* MgCd2STe2 [P3m1], (11-20) surface, 8.8 Å film: HSE06 surface energy 0.2 J/m2